DFT results

At the r²SCAN with a full core hole level, an O atom (neighbours Ga at 1.85 Å (which has 4 O), Ga at 1.89 Å (4 O), In at 2.13 Å (5 O); 2.38 Å from the defect) at an O vacancy (charge +2; the missing O was bonded to 1 In and 2 Ga; nearest metals Ga at 1.9 Å, In at 2.2 Å, Ga at 2.3 Å, Ga at 3.2 Å and Ga at 3.3 Å) in amorphous In-Ga oxide (In:Ga = 1:5) (1 eV broadening, energy scale calibrated to ZnO's measured peak) (remark: such values missed their lab check; a learned potential made the glass) shows an O K-edge onset energy (σ = 0.25 Mb) of 532.52 eV, a normalized first moment of the O K-edge XAS spectrum over 528–548 eV of 538.60 eV, an energy of the 1st of 3 peaks in the oxygen K-edge X-ray absorption spectrum of 533.9 eV, an energy of the 2nd of 3 peaks in the O K-edge XANES of 535.9 eV and an O K-edge XAS peak energy E_peak (3rd of 3) of 537.9 eV.
According to r²SCAN with a full core hole, a random O atom in a-Ga-Zn-O (cation ratio Ga:Zn = 5:1) (no defects introduced) (remark: such values missed their lab check; a learned potential made the glass) has an average O K-edge XAS onset for the 6 atoms with 3 Ga and 1 Zn nearest neighbors (σ_abs = 0.25 Mb, 1 eV broadening, calibrated against the measured peak of ZnO) of 533.03 eV, a centroid of the O K-edge X-ray absorption spectrum between 528 and 548 eV, broadened by 1 eV, aligned to the experimental peak of ZnO and averaged over 64 sites of 538.84 eV, a lowest O K-edge XAS centroid among 64 sites (528–548 eV window, 1 eV broadening, aligned to the experimental peak of ZnO) of 538.13 eV, a highest of 64 site-resolved oxygen K-edge absorption centroids (taken from 528 to 548 eV, spectra broadened by 1 eV and calibrated to the experimental ZnO peak) of 539.67 eV, an O K-edge NEXAFS centroid variability between sites (1 SD, n = 64) of 0.26 eV and an O K-edge XAS centroid (528–548 eV, 1 eV broadening, calibrated to the measured ZnO peak), averaged over the 27 sites bonded to 2 Ga and 1 Zn of 538.78 eV.